Calculations on europium platinum hydride (EuPtH6) (R-3m) with r2SCAN yield a 1s orbital population per H atom (occupied states) of 1.1 and a mean energy of the filled hydrogen 1s states measured from the Fermi level of -5.62 eV.

Calculations on rubidium yttrium protactinium sulfide (Rb3Y2PaS6) (C2/m) with r²SCAN+rVV10 yield a 3p orbital population per S atom (occupied states) of 4.8 and a mean energy of the filled sulfur 3p states measured from the Fermi level of -4.38 eV.

Calculations on ZrPd5Al4 intermetallic (P4/mmm) with r2SCAN yield a volume magnetization μ0M of 0.010 T and a P(EF) of -5 %.

With r2SCAN, we obtain for Ni3Cu2Ga8 intermetallic (Cmmm) an interband imaginary permittivity ε″ at 0.5 eV of 99, an interband imaginary permittivity ε″ at 0.75 eV of 61, an interband imaginary permittivity ε″ at 1 eV of 36, an interband imaginary permittivity ε″ at 1.25 eV of 22, an interband imaginary permittivity ε″ at 1.5 eV of 17 and an interband imaginary permittivity ε″ at 2 eV of 15.

Calculations on Fe5Rh4Pd intermetallic (P4/mmm) with r2SCAN yield a relative change in magnetic moment per unit volumetric strain, (dM/M)/(dV/V) of 0.22 and a bulk modulus (K) of 206 GPa.

With r2SCAN, we obtain for VCrB3 (Cmcm) a net spin moment of 0.00 μB/atom.

With r2SCAN, we obtain for ordered Ta0.625Nb0.375 (P4/mmm) a bulk modulus B0 of 192 GPa.

Calculations on C18H17NO4 (P-1) with r²SCAN+rVV10 yield a distance between the nearest carbon and hydrogen atoms of 1.08 Å, a distance between the nearest carbon and oxygen atoms of 1.21 Å, a smallest carbon–carbon separation d_min of 1.35 Å and a distance between the nearest carbon and nitrogen atoms of 1.36 Å.

With r2SCAN, we obtain for Th4P3N2 (C2/m) an E_form of -1.77 eV/atom.

With r²SCAN+rVV10, we obtain for CH5NaO6P2 (P21/c) a pressure coefficient of the band gap dE_g/dP of 156 meV/GPa, a calculated derivative of the band gap with respect to ln V of -4.15 eV, a calculated slope of the minimum direct gap vs. ln(V/V0) of -4.31 eV and a bulk modulus (K) of 26.6 GPa.

Calculations on Ca3Pt7Cu2 intermetallic (R-3m) with r2SCAN yield a Ca 3d contribution to N(EF) in states per eV per Ca atom of 0.15, a Pt 5d contribution to N(EF) in states per eV per Pt atom of 0.60 and a Cu 3d contribution to N(EF) in states per eV per Cu atom of 0.22.

With r2SCAN, we obtain for Sc3NiGe2 (Pnma) a ⟨V_Bader⟩(Sc) of 12.2 Å^3, a ⟨V_Bader⟩(Ni) of 18.4 Å^3 and a ⟨V_Bader⟩(Ge) of 28.2 Å^3.